DFT results

1. chlorine occupying one selenium site in a single layer of 2H-WSe$_{2}$ in vacuum with both in-plane lattice constants reduced by 2%: dielectric-dependent range-separated hybrid r2SCAN stable defect charge q (E$_{F}$ = midgap) 1 e, stable charge state, max. 1 e, lowest thermodynamically stable charge state -1 e
2. Si_S in free-standing monolayer 1T-PtS$_{2}$: dielectric-dependent range-separated hybrid r2SCAN stable defect charge q (E$_{F}$ = midgap) 0.00 e, stable charge state, max. 1 e, lowest thermodynamically stable charge state -1 e
3. Te on S's site in free-standing monolayer WSSe (Janus 2H): HSE06 stable defect charge q (E$_{F}$ = midgap) 0.00 e, sole stable charge state 0.00 e
4. single titanium adatom on a free-standing 2H-MoS$_{2}$ monolayer compressed biaxially by 2%: dielectric-dependent range-separated hybrid r2SCAN stable defect charge q (E$_{F}$ = midgap) 1 e, stable charge state, max. 2 e, lowest thermodynamically stable charge state -1 e
5. isolated Co adatom on an unsupported 1T-HfS$_{2}$ monolayer: dielectric-dependent range-separated hybrid r2SCAN stable defect charge q (E$_{F}$ = midgap) 1 e, stable charge state, max. 2 e, lowest thermodynamically stable charge state -1 e
6. N adatom defect in free-standing monolayer MoSi$_{2}$N$_{4}$: r2SCAN+rVV10 stable defect charge q (E$_{F}$ = midgap) -1 e